At the HSE06 level, an N atom (bonded to 3 Ga at 1.90 to 1.92 Å and 1 Al at 2.06 Å; 3.3 Å from the defect's centre; 1.0 Å into the GaN from the interface at the N face (000-1) of GaN) at an N dangling bond (backed by three Ga) with S in place of the N (charge 0; 0.6 Å into the GaN from the interface at the N face (000-1) of GaN) in a stack of (0001) GaN capped with Al2SiO5 (remark: one small model of the interface) shows an intrinsic-atomic-orbital (IAO) charge of N (ground state) of -0.89 e. At the HSE06 on r2SCAN geometries level, cobalt on the gallium sublattice at a threading mixed dislocation with b = 1/3⟨11-23⟩ in gallium mononitride (GaN) (P63mc, #186) (b = (1/3)⟨11-23⟩, u = [0001], gliding on (1-100), lowest-energy core of those found, linear defect density 1/(10.4 Å)) (remark: the same calculation in r2SCAN missed its lab check in Si; may not be converged with the cell's size) shows a binding energy to the dislocation (positive if they attract, Fermi level at mid-gap, charge 0 at the core and -1 in the bulk) of 1.06 eV, a binding energy to the dislocation (positive if they attract, charge +1) of 1.79 eV, a binding energy to the dislocation (positive if they attract, charge 0) of 1.18 eV and a binding energy to the dislocation (positive if they attract, charge -1) of 0.86 eV.